Simulation summary

CHNH₂ adsorbed on the Ni(111) surface | rev-vdW-DF2 | shortest bond from adsorbate C to surface Ni 1.89 Å | shortest bond from adsorbate N to surface Ni 1.97 Å | C-H bond length within the adsorbate 1.10 Å | C-N bond length within the adsorbate 1.47 Å | N-H bond length within the adsorbate 1.03 Å
C2 on δ-Ni₂Si(100), Ni-terminated, in the b < a < c axis setting | rev-vdW-DF2 | shortest bond from adsorbate C to surface Ni 1.91 Å | shortest bond from adsorbate C to surface Si 2.07 Å | C-C bond length within the adsorbate 1.34 Å
CF on clean NiAl(110), adsorbed without dissociation, 1.08/nm² | rev-vdW-DF2 (remark: at best metastable, as a reacted form is lower in r2SCAN+rVV10) | shortest bond from adsorbate C to surface Ni 1.92 Å